At the r²SCAN+rVV10 on rescaled r²SCAN geometries level, F trapped at a vacancy of Ir in intermetallic IrAl (Pm3̄m) (F next to 6 Al, including the vacancy's formation, F taken from HF with release of H2, removed Ir referred to the pure element) (remark: not checked against measurements; the real crystal is probably full of vacancies, unlike this ideal one) shows a solution energy (without zero-point energy) of 1.92 eV and a solution energy (with zero-point energy from r2SCAN) of 1.85 eV.
At the DFT (r2SCAN) level, Cᵢ migration in cobalt silicide (CoSi) (P2₁3) (at the highest saddle for diffusion in three dimensions, C next to 2 Co and 2 Si) (remark: rough, from a coarse k-mesh) shows a relaxation volume of 11.2 Å³.